Compound & Space group & System & Theory & Remark & Result \\
\hline
hydroxylated wurtzite ZnO(0001) (5.6 bridging OH nm⁻²) after Cl substitution of 5.5 OH nm⁻² & - & reaction OH(surface) + HCl(g) → Cl(surface) + H2O(g), 1.08 nm² slab cell & rev-vdW-DF2//r2SCAN+rVV10 & not checked against measurements; the polar slab has an unscreened field & ΔE_r averaged over coverage from 0 to this value -0.89 eV; mean differential reaction energy over the coverage step from 3.7 per nm² to this coverage -0.67 eV \\
oxygen vacancy complexed with NH in the vicinity of the SiO₂/InGaZnO₄ interface (both amorphous, model 2) & - & 2.3 angstroms inside the InGaZnO₄ (amorphous) from interface 1 & TASK & one site in one model; shallow levels aren't counted; the passivant doesn't stay bonded at the defect; includes a wider rearrangement of the stack & equilibrium charge state for E_F = E_VBM of a-InGaZnO₄ 3 e; stable charge state at the CBM of amorphous InGaZnO₄ 0.00 e \\
(100) 180° DW in the tetragonal phase of Pb₀.₈₃₃Ca₀.₁₆₇TiO₃ & - & single random configuration of 180 sites & HSE06 on r2SCAN+rVV10 geometries & not checked against measurements & γ_DW 258 mJ/m² \\
HfO2 & Pca21 & C on O's site, charge -1, spin 1/2, on the O site with 4 Hf at a mean 2.18 Å, about C1 symmetry, nucleus: O with 4 Hf at 2.14 to 2.25 Å, 2.52 Å from the atom with the most spin & DD-PBE0 on HSE06 geometries & the electron may be partly the host's own & isotropic ¹⁷O HFCC -28.7 MHz; oxygen-17 anisotropic hyperfine constant b, defined by A∥ = a + 2b -9.81 MHz; oxygen-17 quadrupole coupling constant (QCC) 1.05 MHz; integrated spin magnetization in the atom's Voronoi volume 0.064 electrons \\
wurtzite AlN & P6₃mc & La atom occupying an Al lattice site, electrically neutral & r2SCAN + T-matrix & not checked against measurements & frequency of resonant phonon scattering 2.8 THz \\
Nb₂N & P-31m & W atom occupying a Nb lattice site & RPBE on r2SCAN geometries & not checked against measurements & W impurity formation energy, referenced to bulk W and bulk Nb 1.24 eV \\
splitting of the PO adsorbate into oxygen and phosphorus adatoms on the silicon-terminated (011) face of PtSi (unit-cell edges b < a < c) & - & - & harmonic transition-state theory on RPBE//rev-vdW-DF2 & - & log10(k_f/s⁻¹) at 200 °C 2.4; log10(k_f/s⁻¹) at 300 °C 4.3; log10(k_f/s⁻¹) at 400 °C 5.6 \\
(101) surface of α-cristobalite SiO₂ with NH₂ at a coverage of 4.9 nm⁻² & - & C atom (in C9H24HfN3; bonded to 3 H and C; one of 3 alike) of the adsorbed product of the step N-H* + Hf(NEtMe)4 → N-Hf(NEtMe)3* + HNEtMe, surface concentration Γ = 0.61 nm⁻² & HSE06 ΔSCF on r2SCAN+rVV10 geometries & not checked against measurements; one of several forms of this termination; the surface is metastable, as it has a lower form; the product may have lower forms & ΔBE(C 1s) vs. C bonded to 3 H and 1 C in Hf(NEtMe)4(g) -1.12 eV \\